r²SCAN on HSE06 geometries gives H_i-O_i in cubic indium oxide (charge 0, spin 1/2, about C1 symmetry, nucleus: In with 6 O at 2.17 to 2.24 Å, 2.64 Å from the atom with the most spin) (remark: this charge is never the stable one; the isotropic part lacks core polarization) an isotropic part of the ¹¹⁵In hyperfine interaction of -43.0 MHz and an axial hyperfine parameter b for indium-115 (with A∥ = a + 2b) of -1.78 MHz.
DD-PBE0 on HSE06 geometries predicts that N_O-N_O in IGZO (InGaZnO4) (P2/m, no. 10) (Ga and Zn ordered in rows, charge +3, spin 1/2, on the O site with 2 Ga and 2 Zn at a mean 1.99 Å and the O site with 1 Ga and 3 In at a mean 2.15 Å, about Cs symmetry, nucleus: In with 5 O at 2.09 to 2.19 Å, 2.96 Å from the atom with the most spin, mean of 2 alike) (remark: the isotropic part lacks core polarization) has an isotropic part of the ¹¹⁵In hyperfine interaction of 6.40 MHz and an axial hyperfine parameter b for indium-115 (with A∥ = a + 2b) of 2.17 MHz.